At the GGA-PBEsol level, orthorhombic AgRhW2 in Pmm2 (at the lattice parameters of W2IrRh) shows an electron-phonon resistivity at 300 K of 22.0 uOhm cm.
At the r²SCAN level, orthorhombic AgAl4Ni3 in Cmmm shows an electron-phonon resistivity at 300 K of 9.6 uOhm cm.
At the GGA-PBEsol level, cubic CuIr7 in Fm-3m (at the lattice parameters of Pt7Cu) shows an electron-phonon resistivity at 300 K of 19.8 uOhm cm.
According to GGA-PBEsol, tetragonal AgPtTi2 in P4/mmm has an electron-phonon resistivity at 300 K of 22.2 uOhm cm.
According to r²SCAN, orthorhombic GeSr2Zn3 in Pmm2 has an electron-phonon resistivity at 300 K of 30.7 uOhm cm.
At the r²SCAN level, tetragonal Al3Cu3NbTa in P4mm shows an electron-phonon resistivity at 300 K of 38.5 uOhm cm.
According to r²SCAN, tetragonal Ba4GeP in P4/mmm (remark: doubtful) has an electron-phonon resistivity at 300 K of 97.7 uOhm cm.
According to r²SCAN, MgZnIn in F-43m has an electron-phonon resistivity at 300 K of 6.1 uOhm cm.
At the GGA-PBEsol level, hexagonal AlMg2 in P63/mmc shows an electron-phonon resistivity at 300 K of 6.7 uOhm cm.
According to GGA-PBEsol, ScHfZnIn in P4mm has an electron-phonon resistivity at 300 K of 50.1 uOhm cm.
At the GGA-PBEsol level, tetragonal HfN3Y2 in I4/mmm shows an electron-phonon resistivity at 300 K of 15.9 uOhm cm.
According to r²SCAN, Ti3Ru4Al in Pmmm has an electron-phonon resistivity at 300 K of 7.7 uOhm cm.
At the GGA-PBEsol level, Zr2Cu2Ag2InAl in P-4m2 shows an electron-phonon resistivity at 300 K of 23.8 uOhm cm.
According to GGA-PBEsol, trigonal NbTa2W3 in P-3m1 has an electron-phonon resistivity at 300 K of 6.6 uOhm cm.
According to r²SCAN, tetragonal CdMgZr in P4/nmm has an electron-phonon resistivity at 300 K of 29.1 uOhm cm.
At the GGA-PBEsol level, cubic NbTa3 in Fm-3m shows an electron-phonon resistivity at 300 K of 13.5 uOhm cm.